First-principles data

two-atom system of uncharged Nb and Cs in free space, spin-polarized (unrestricted), lowest state found by scalar-relativistic r²SCAN -> expectation value of S² (0.8 Å apart) 2.01, expectation value of S² (0.9 Å apart) 2.01, expectation value of S² (1 Å apart) 2.01, expectation value of S² (1.1 Å apart) 2.01, expectation value of S² (1.2 Å apart) 2.02, expectation value of S² (1.3 Å apart) 6.01
B2 MgHg, r2SCAN-relaxed structure by LAK + Boltzmann transport with a constant relaxation time (remark: the same calculation in r2SCAN missed its lab check on Hall coefficients for a constant mean free path; the mean Hall coefficient's sign depends on the scattering that is assumed) -> ordinary weak-field Hall coefficient at 295 K (negative if electron-like) -0.014 ×10⁻¹⁰ m³/C
a-InGaZnO₄, O atom (bonded to 1 In and 2 Ga at 1.83 to 2.20 Å), undefected host, quenched structure no. 3 by HSE06 on r²SCAN geometries (remark: such values missed their lab check; a learned potential made the glass) -> quadrupole coupling C_Q of ¹⁷O 4.96 MHz
otherwise H-covered Si(110), cell's unreacted Si-H bonds (8, held in place) around the step Cl* + H* → HCl(g) (at two bonded surface atoms (Si-Cl and Si-H)), 1.3 nm² cell by PBEsol Born charges (remark: not checked against measurements; the product may have lower forms; rough, from few k-points) -> summed infrared intensity of their stretches (after the step, field normal to the surface) 58 km/mol
SiH₂Br* on Mo(321) by rev-vdW-DF2 -> shortest bond from adsorbate Si to surface Mo 2.45 Å, shortest bond from adsorbate H to surface Mo 1.99 Å, shortest bond from adsorbate Br to surface Mo 2.77 Å, longest Si-H bond length within the adsorbate 1.64 Å, Si-Br bond length within the adsorbate 2.43 Å
P21/m AuAl(010) with 15.0 O atoms per nm², deposited at random and annealed, mean of 2 samples, 160 Å² surface cell, cell with β = 92° by LAK + Boltzmann transport (remark: the same calculation in r2SCAN missed its lab check on pure metals; a wider cell would probably scatter more) -> diffuseness 1 - p of electron scattering (share of drift momentum lost, 0 if specular) 0.692, added resistivity times thickness per surface of a thick film (averaged over current directions) 14.13 μΩ cm nm, added resistivity times thickness per surface of a thick film (current along [100]) 18.74 μΩ cm nm, added resistivity times thickness per surface of a thick film (current perpendicular to [100]) 9.52 μΩ cm nm
SiSiSi* → Si₂* + Si* on Ir(111) by harmonic transition-state theory on r²SCAN+rVV10//rev-vdW-DF2 (remark: the same calculation in rev-vdW-DF2 missed its lab check on barriers; an adsorbate's atoms are at most weakly bonded to each other; the barrier may be too low, as DFT didn't follow the whole path; a reactant or product has no intact minimum) -> log10 of the forward rate constant in s⁻¹ (200 °C) 8.3, log10 of the forward rate constant in s⁻¹ (300 °C) 9.1, log10 of the forward rate constant in s⁻¹ (400 °C) 9.6
two-atom system of uncharged Mg and Sb in free space, zero of energy at infinitely separated atoms, lowest electronic state obtained by scalar-relativistic PBE0 (remark: not checked against measurements) -> interaction energy (0.6 Å apart) 678.4 eV, interaction energy (0.7 Å apart) 423.0 eV, interaction energy (0.8 Å apart) 267.1 eV, interaction energy (0.9 Å apart) 166.6 eV, interaction energy (1 Å apart) 105.7 eV, interaction energy (1.1 Å apart) 69.03 eV